Simulation summary

formula; case; functional; remark; result
perovskite SrTiO3 with 4 Ca for Sr and 4 Zr for Ti in 8 formula units; one quasi-random cell, stress-free, space group P1, pseudocubic axes a ≤ b ≤ c, single domain at 0 K and fixed strain; r2SCAN+rVV10 with PBEsol's Born charges and ε∞; "this method missed its lab check; the perovskite cell's tilts and polarity may come from its cation order; seems to include a switch that may be irreversible; the cell is polar, so this may be a frozen ferroelectric's response; omits the quantum motion that keeps real SrTiO3 non-polar"; "a-axis large-signal dielectric constant κ for a ±1 MV/cm field swing 96.8; induced polarization P_ind (1 MV/cm, E ∥ a, stiffer sense) 5.86 μC/cm2; stored energy density at 1 MV/cm along a (stiffer field polarity) 2.63 J/cm³; electric-field-induced polarisation at 1 MV/cm along the softer of the ±a directions 11.11 μC/cm2; W_st (1 MV/cm, E ∥ a, softer sense) 3.48 J/cm³"
anatase TiO2/HfO2 (100) superlattice; 3 and 1 cation planes in turn, stress-free, space group P21/m, the ideal anatase cell's axes, single domain at 0 K and fixed strain; LDA; the same calculation in r2SCAN+rVV10 missed its lab check; "out-of-plane dielectric constant between fields of ±1 MV/cm 66.5; out-of-plane polarisation induced by a field of 1 MV/cm 5.80 μC/cm2; out-of-plane ESD at 1 MV/cm 2.79 J/cm³"
perovskite-type BaTiO3/CaTiO3 superlattice with (111) interfaces; 3/1 stacking of cation planes, stress-free, space group P1, pseudocubic axes a ≤ b ≤ c, single domain, 0 K, fixed strain; r2SCAN+rVV10 with PBEsol's Born charges and ε∞; "this method missed its lab check; the cell is polar, so this may be a frozen ferroelectric's response"; "out-of-plane dielectric constant between fields of ±1 MV/cm 164; induced polarization at 1 MV/cm perpendicular to the layers, stiffer sense 9.90 μC/cm2; U at 1 MV/cm along the stacking direction, stiffer polarity 4.07 J/cm³; ΔP(1 MV/cm) normal to the layers, softer sense 19.04 μC/cm2; energy density stored under 1 MV/cm along the superlattice normal, softer sense 9.43 J/cm³"
perovskite-phase BaTiO3 with Na occupying 2 of the Ba sites and Nb occupying 2 of the Ti sites in 8 formula units; one SQS configuration, stress-free cell, SG Cm, axes ordered a ≤ b ≤ c (pseudocubic), single domain, 0 K, fixed strain; LDA; "the same calculation in r2SCAN+rVV10 missed its lab check; seems to include a switch that may be irreversible; the cell is polar, so this may be a frozen ferroelectric's response"; "large-signal permittivity along b over ±1 MV/cm 198; P_ind along b (E = 1 MV/cm, stiffer sense) 9.29 μC/cm2; stored energy density U under an electric field of 1 MV/cm in the less polarizable sense along b 4.22 J/cm³; induced polarization ΔP at E = 1 MV/cm in the more polarizable sense of b 25.52 μC/cm2; ESD at 1 MV/cm along b (softer bias polarity) 3.83 J/cm³"